Within PBE0-D3(BJ), the gas-phase reaction ScF3 → ScF2 + F (remark: not checked against measurements) is found to have a bond dissociation enthalpy, ΔH_298 of 642.5 kJ/mol and an entropy of reaction at 298 K and 1 bar of 137 J/(mol K).

the formation of Si(OH)3(OP(O)(OH)2) and Hf(OH)4 from Si(OH)3(OHf(OH)3) and H3PO4 in water (1 molar in pure water, molecules treated as undissociated, explicit solvent omitted) was studied in DLPNO-CCSD(T)/CBS//B3LYP-D4 plus ωB97M-V/SMD solvation (remark: checked against only a few measurements), where its Gibbs free energy of reaction at 25 °C equals 23.4 kJ/mol.

the reaction Ru(Me-amd)2(CO)2(g) + 2/5 (CH3)3CNH2(g) → Ru(s) + 16/5 CH3NHCHCH2(g) + 2 CO(g) + 3/5 N2(g) (Me-amd: N,N'-dimethylacetamidinate) was studied in CCSD(T) with measured sublimation enthalpies, where its ΔH_298K for the reaction equals 2.84 eV.

The band of the antisymmetric C-H stretch of CH3 bonded to C (6 modes per cell) at the reacting site after the step Si-H* + Hf(NEtMe)4 → Si-Hf(NEtMe)3* + HNEtMe on H-terminated Si(100)-(2×1) (one H per dimer atom) (computational cell 1.2 nm² in area) was studied in GGA-PBEsol (remark: the product may have lower forms), where its intensity-weighted average harmonic wavenumber equals 3028 cm^-1.

Within rev-vdW-DF2, silver atom replacing indium in a free-standing InSe monolayer is found to have a lowest-energy charge state for a mid-gap Fermi level of 0.00 e.

Within LAK on r2SCAN geometries, a Ga atom (neighbours O at 1.85, 1.87 and 1.88 Å; H at 1.61 Å; nearest metal Zn at 2.85 Å; 1.61 Å from the defect) at an O vacancy holding one H (charge -1; as H on metal; the missing O was bonded to 1 Ga and 2 Zn; nearest metals Zn at 1.6 Å, Zn at 1.9 Å, Ga at 2.0 Å, Zn at 2.9 Å and Ga at 3.3 Å) in a-In–Ga–Zn–O with cation ratio In:Ga:Zn = 1:1:2 (remark: such values missed their lab check; a learned potential made the glass; it may ionize in a larger cell; metals trap two of the electrons, and in HSE06 such forms are almost never as stable as charge +1) is found to have a nuclear quadrupole coupling constant C_Q of ⁷¹Ga of -3.8 MHz and an electric field gradient asymmetry parameter of 0.50.

Within HSE06 ΔSCF on r2SCAN+rVV10 geometries, an O atom (bonded to C and Si; accepting an H bond from O) of intact adsorbed Si(nPr)(OMe)3 on hydroxylated m-HfO2(-111) slab with 2.3 singly coordinated and 2.3 bridge-bonded OH groups per nm² of surface (adsorbate coverage of 0.76 per nm²) (remark: its lab check passed, but had no case like this) is found to have an E_B(O 1s) (adsorbate-free surface E_vac = 0, calibrated to one experimental line) of 537.20 eV and an E_B(O 1s) − E_B(substrate O 1s) of 2.00 eV.

P on the Si site in 4H-SiC (polytype 4H, cubic (k) Si site, charge state +1, N_def = 1E20 cm^-3, direction-averaged, carrier scattering of phonons omitted) was studied in r2SCAN + T-matrix and Boltzmann transport (remark: this method missed its lab check on dopants that give free carriers; the defect's scattering is probably a little low), where its lattice thermal conductivity (T = 300 K, boundary mean free path Λ_b = 20 nm) equals 31.5 W/m-K, its lattice thermal conductivity (T = 300 K, boundary mean free path Λ_b = 100 nm) equals 90.7 W/m-K and its lattice thermal conductivity (T = 300 K, boundary mean free path Λ_b = 1000 nm) equals 224 W/m-K.

One H2 molecule in GeS2 glass was studied in r2SCAN on r2SCAN+rVV10 geometries (remark: not checked against measurements; a learned potential made the glass), where its dissolution energy at the most favourable site (referenced to the free gas, negative for binding, 5-cell median) equals -0.02 eV.

Within HISS, H interstitial near the amorphous Al2O3/amorphous SiO2 interface (within amorphous SiO2, 3.6 Å off interface 2, attached to 1 O in charge state q = +1, to 1 Si in charge state q = -1, electron chemical potential at the VBM of a-Al2O3, H2 molecules as reference) (remark: one site in one model; not checked against measurements) is found to have an E^f (q = +1) of -3.34 eV and an E^f (q = -1) of 6.32 eV.

Within transition-state theory on rev-vdW-DF2 on r2SCAN+rVV10 geometries, one He atom on free-standing graphene with a six-atom hole (one ring) (remark: not checked against measurements; rough, by a factor of ten or more; no tunnelling) is found to have a log10 of the permeation rate per pore in s⁻¹ from the gas at 1 bar and 25 °C of 5.1 and a log10 of the permeation rate per pore in s⁻¹ from the gas at 1 bar and 400 °C of 6.6.

Within ωB97X-D3(BJ), gaseous Ni(PF3)⁺ (doublet, cation of: (trifluorophosphine)nickel) is found to have a distance between Ni and P of 2.230 Å.

The etch step (*Ge)2(*GeH)GeH + H2O(g) → (*Ge)2GeH(OH) + *GeH2 (H2O breaking the Ge-Ge dimer bond) on Ge(100)-(2×1), with one H on each dimer atom (1.28 nm² cell) was studied in r2SCAN+rVV10 (remark: its k-points omit Γ, so the gap may be too wide), where its E_HOMO − E_vac of the slab before reaction equals -4.92 eV and its slab LUMO energy vs. vacuum before the reaction step equals -3.54 eV.

one tin atom on an unsupported, defect-free monolayer of 1T-PtSe2 (adsorption minimum, periodically repeated 48-atom sheet) was studied in r2SCAN+rVV10, where its HOMO level, with the atom-side vacuum level as zero equals -4.83 eV and its energy of the lowest unoccupied state referenced to the atom-side vacuum level equals -4.33 eV.

Within ωB97X-D3(BJ), gaseous CF3CHO⁺ (doublet, cation of: trifluoroacetaldehyde) is found to have a Hirshfeld spin on the CH unit of 0.19 and a Hirshfeld atomic spin population of oxygen of 0.41.

Within rev-vdW-DF2//r2SCAN+rVV10, the reaction O(surface) + Cl2(g) → 2 Cl(surface) + 1/2 O2(g) on (-111) surface of monoclinic ZrO2, bare at first, after ligand exchange of 0.8 O per nm² at a ratio of 2 Cl per O (periodic surface cell, 1.33 nm² in area) (remark: not checked against measurements) is found to have an integral reaction energy at this coverage, averaged from zero coverage of -1.42 eV.